Computed values

ZnBi3PbLi3Cl16 (space group P-4) was studied in an optimally tuned hybrid (PBE-based), where its tuned share of exact exchange at short range equals 39.8 % and its spread of the Wannier function that it's tuned on equals 1.38 Å².
epsilon-molybdenum trioxide was studied in an optimally tuned hybrid (PBE-based), where its tuned share of exact exchange at short range equals 19.1 % and its spread of the Wannier function that it's tuned on equals 1.06 Å².
Within an optimally tuned hybrid (PBE-based), Te2SO7 (space group Pmn2_1) is found to have a tuned share of exact exchange at short range of 23.3 % and a spread of the Wannier function that it's tuned on of 0.95 Å².
the beryllium gallium hafnium nitride BeGaHfN3 (space group Cc) was studied in an optimally tuned hybrid (PBE-based), where its tuned share of exact exchange at short range equals 22.8 % and its spread of the Wannier function that it's tuned on equals 1.74 Å².
the calcium lead selenide CaPbSe2 (space group R-3m) was studied in an optimally tuned hybrid (PBE-based), where its tuned share of exact exchange at short range equals 29.4 % and its spread of the Wannier function that it's tuned on equals 3.47 Å².
the silver scandium oxide AgScO2 (space group R-3m) was studied in an optimally tuned hybrid (PBE-based), where its tuned share of exact exchange at short range equals 39.4 % and its spread of the Wannier function that it's tuned on equals 0.70 Å².
Within an optimally tuned hybrid (PBE-based), Cu2O (space group Pn-3m) is found to have a tuned share of exact exchange at short range of 26.5 % and a spread of the Wannier function that it's tuned on of 0.80 Å².
wurtzite-kesterite silver zinc tin sulfide was studied in an optimally tuned hybrid (PBE-based), where its tuned share of exact exchange at short range equals 26.5 % and its spread of the Wannier function that it's tuned on equals 2.15 Å².
Within an optimally tuned hybrid (PBE-based), V3Mg3BaTlO12 (space group C2/c) is found to have a tuned share of exact exchange at short range of 22.7 % and a spread of the Wannier function that it's tuned on of 1.23 Å².
chalcopyrite silver gallium telluride was studied in an optimally tuned hybrid (PBE-based), where its tuned share of exact exchange at short range equals 30.2 % and its spread of the Wannier function that it's tuned on equals 3.19 Å².
Within an optimally tuned hybrid (PBE-based), the zinc indium aluminum oxide Zn3InAlO6 (space group R3m) is found to have a tuned share of exact exchange at short range of 32.3 % and a spread of the Wannier function that it's tuned on of 0.86 Å².
the potassium yttrium scandium oxide K2YScO4 (space group R-3m) was studied in an optimally tuned hybrid (PBE-based), where its tuned share of exact exchange at short range equals 26.5 % and its spread of the Wannier function that it's tuned on equals 1.21 Å².
chalcopyrite copper indium telluride was studied in an optimally tuned hybrid (PBE-based), where its tuned share of exact exchange at short range equals 28.9 % and its spread of the Wannier function that it's tuned on equals 8.79 Å².
the hafnium titanium sulfide Hf2TiS6 (space group C2/m) was studied in an optimally tuned hybrid (PBE-based), where its tuned share of exact exchange at short range equals 25.4 % and its spread of the Wannier function that it's tuned on equals 2.43 Å².
Within an optimally tuned hybrid (PBE-based), Cs2La2SeO6TeI4 (space group Pm) is found to have a tuned share of exact exchange at short range of 53.7 % and a spread of the Wannier function that it's tuned on of 2.61 Å².
strontium lutetium oxide (space group Cmcm) was studied in an optimally tuned hybrid (PBE-based), where its tuned share of exact exchange at short range equals 28.5 % and its spread of the Wannier function that it's tuned on equals 1.26 Å².